First-principles data

Calculations on La<sub>3</sub>Y (0001) (space group P6<sub>3</sub>/mmc) (6.0 Å film) with optB86b-vdW (remark: doubtful: it includes the strain energy of another functional's geometry) yield a specific surface energy of 0.9 J/m2.
Calculations on CdZnO<sub>2</sub> (11-20) (space group P3m1) (6.9 Å film) with PBEsol+D3(BJ) (remark: doubtful: it includes the strain energy of another functional's geometry) yield a specific surface energy of 1.0 J/m2.